According to SOGGA, MgNi6Ga8 [R-3, #148] has a density of states N(E) averaged over approximately EF ± 0.4 eV of 0.329 states/eV per atom.
At the DFT-r2SCAN level, the (110) facet of SrRhAuGa2 [P4/nmm, #129] (6.5 Å slab) shows a computed band gap Eg of 0.00 eV.
At the PET-OMat-S (machine-learned potential) level, a neutral vacancy on the sulfur sublattice (VS) in Ti6CoS2 [P31m, #157] (pure-element reservoirs, 27-atom supercell) shows a defect formation enthalpy ΔHf of 4.29 eV.
At the DFT-PBEsol level, the (100) surface of LaCo2AsN [Cmcm] (5.6 Å film) shows a density of states N(E) averaged over approximately EF ± 0.2 eV of 0.829 states/eV per atom, a spin polarization around the Fermi energy of 4.33 % and a largest single-site spin moment (m_max) of 0.081 μB.
At the DFT-r2SCAN level, the (110) facet of Ir4CoAl5 [P4/mmm, #123] (8.4 Å slab) (remark: doubtful) shows a largest single-site spin moment (m_max) of 1.213 μB.
At the DFT-HSE06 level, the (010) surface of BaMo2F8 [Immm] (4.2 Å film) (remark: not the ground state) shows a surface energy σ of 0.07 J m⁻².
At the r2SCAN+D3(BJ)-ATM level, neutral interstitial molybdenum (Mo_i) in K2MoO3S [C2/m, #12] (28-atom simulation cell) shows a net spin magnetic moment per cell of 2 μB and a largest single-site spin moment (m_max) of 1.212 μB.
At the DFT-HSE06 level, the (100) facet of Pd2Te2SeS [P21, #4] (6.1 Å slab) (remark: doubtful: this k-mesh is coarse for a metal) shows an ionization potential (IP) of 5.28 eV.